Formula & Space group & System & Method & Result \\
\hline
β-Ga2O3 & C2/m & Cl on O's site next to Li on Ga's site, charge 0, spin 1/2, on the Ga site with 4 O at a mean 1.84 Å and the O site with 3 Ga at a mean 1.91 Å, about C1 symmetry, nucleus: Ga with 4 O at 1.82 to 1.89 Å, 1.89 Å from the atom with the most spin & DD-PBE0 on HSE06 geometries & quadrupole coupling eQVzz/h of ⁶⁹Ga -24.6 MHz; net spin on the atom (in its Voronoi cell) -0.006 electrons \\
wurtzite gallium mononitride & #186 & nearest-neighbor Ca_{Ga}–Zn_{Ga} pair, charge -1, spin 1/2, about Cs symmetry, nucleus: Ga with 4 N at 1.94 to 1.95 Å, 3.35 Å from the atom with the most spin & HSE06 & quadrupole coupling eQVzz/h of ⁶⁹Ga 3.98 MHz; field-gradient asymmetry η 0.08; net spin on the atom (in its Voronoi cell) -0.002 electrons; net p spin on the atom (in its PAW sphere) -0.001 electrons \\